First-principles data

amorphous In-Ga-Zn-O (In:Ga:Zn = 2:2:1), In atom (neighbours O at 2.02, 2.07, 2.09, 2.23 and 2.37 Å; nearest metal Ga at 3.28 Å; 2.66 Å from the defect) at interstitial H (charge +1; as a hydroxyl; nearest metals Ga at 2.4 Å, In at 2.6 Å, In at 2.7 Å, In at 3.0 Å and Ga at 3.3 Å) / r2SCAN meta-GGA (remark: not checked against measurements; a learned potential made the glass; includes a lasting rearrangement of the glass; without the cell's charged background, about 0.2 eV higher per unit of positive charge; with the core hole its sign may differ) / initial-state In 1s core-level binding energy shift relative to the In average in the defect-free film 0.40 eV / initial-state In 1s core-level binding energy shift relative to the same atom in the defect-free structure 0.64 eV
free-standing (100) slab of tetragonal (P42/nmc) HfO2 with 5 cation layers, orientation given in the axes of a 3.6 × 3.6 × 5.2 Å cell, both faces clean / one-shot HSE06 on r2SCAN+rVV10 orbitals and geometries (remark: this method missed its lab check; the k-mesh can miss a band edge) / mean bulk-based ionization potential (IP) of the top and bottom surfaces 6.90 eV
gas-phase dissociative ionization e⁻ + SiMe3Cl → SiMe2Cl⁺ + CH3 + 2 e⁻ / ωB97M-V//ωB97X-D3(BJ) (remark: not checked against measurements) / thermochemical threshold E_th(0 K) 10.60 eV
free-standing monolayer h-BN with a four-atom hole (one N and its three neighbours) whose 6 rim atoms are O-substituted, plus one adsorbed Fe atom, adatom binding site, substrate supercell of 68 atoms / HSE06+rVV10 on r2SCAN+rVV10 geometries / E_HOMO vs. vacuum level on the side with the atom -3.86 eV / bottom empty electronic level, measured from the vacuum level on the side where the atom sits -1.49 eV
Pd adatom on free-standing penta-PdSe2 monolayer / HSE06 hybrid DFT (remark: a hybrid suits the metal reservoir poorly; not checked against measurements) / uncharged-defect formation energy (μ_Pd from bulk fcc Pd) 1.08 eV / formation energy at q = 0 under selenium-rich conditions 2.38 eV / formation energy at q = 0 under palladium-rich conditions 1.08 eV
amorphous InGaZnO4 of low density (5.24 g/cm³), Zn atom (bonded to 4 O; 3.31 Å from the defect) at interstitial H (charge -1; as a hydroxyl; nearest metals Ga at 2.5 Å, Ga at 2.7 Å, In at 2.7 Å, Ga at 3.3 Å and Zn at 3.3 Å) / HSE06 on r2SCAN geometries (remark: such values missed their lab check; a learned potential made the glass; metals trap two of the electrons, and in HSE06 such forms are almost never as stable as charge +1; includes a lasting rearrangement of the glass) / ⁶⁷Zn quadrupole coupling constant (C_Q) 20.9 MHz
thermal ALD of Ir on Ir(211) from Ir(cod)Cp, then N2H4, doses: 10 Pa for 2 s then 100 Pa for 10 s, with 5 s purges, cod: 1,5-cyclooctadiene / a mean-field microkinetic model on rev-vdW-DF2 (worse than guessing on published processes) (remark: this model missed its lab check; every site acts as a step edge in the model; the model has no sink for the precursor's carbon, so any that stays limits growth; no sign that the precursor is stable; rests on which adsorbates are assumed to crowd each other; the precursor may go on decomposing, so the real window may end far lower; the film may be impure) / high-temperature end of the ALD window for a scan from 50 to 400 °C 400 °C
rhombohedral YOF (space group R-3m), In on Y's site / HSE06 hybrid DFT (remark: this charge state isn't settled) / d_NN(In–O) at q = +3 2.10 Å / Δr(In) from the lattice site, q = +3 0.49 Å / d_NN(In–O) at q = +2 2.08 Å / Δr(In) from the lattice site, q = +2 0.41 Å / d_NN(In–O) at q = 0 2.12 Å / Δr(In) from the lattice site, q = 0 0.10 Å
baddeleyite (ZrO2), point defect C_i, charge +1, spin 1/2, about C1 symmetry, nucleus: O with 4 Zr at 2.10 to 2.26 Å, 2.57 Å from the atom with the most spin / r2SCAN on HSE06 geometries (remark: this charge is never the stable one) / ¹⁷O NQCC -0.94 MHz / ∫(ρ↑ − ρ↓) dV over the atom's Voronoi cell 0.019 electrons
polar orthorhombic (Pca21) Hf0.75Zr0.25O2 with La on 12.5% of the cation sites and compensating vacancies on 3.12% of the O sites, stress-free, one quasi-random Hf21Zr7La4O62 cell, single domain, axis 1 the long one and 3 along the polarization as counted from fluorite / r2SCAN+rVV10 (remark: not checked against measurements; functionals disagree widely) / thin-film piezoelectric coefficient d33,f along c, substrate-clamped 1.01 pm/V
cleavage of free W(C2H4)(CO)5⁺ into W(CO)5 and C2H4 with the charge remaining on W(CO)5 / ωB97M-V//ωB97X-D3(BJ) (remark: not checked against measurements; far from the other functionals) / ΔE of dissociation at 0 K 1.86 eV
gaseous SiMe3Br, name: bromotrimethylsilane / r2SCAN-D4//ωB97X-D3(BJ) (remark: not checked against measurements) / vertical ionization potential 9.66 eV / adiabatic ionisation energy 9.40 eV